DFT results

Calculations on Ga3As2N (I-4m2) with DFT-PBEsol (remark: doubtful: the cell and its end members may not have kept one structure) yield an energy of mixing from GaN and GaAs in the F-43m structure of 255.6 meV/atom.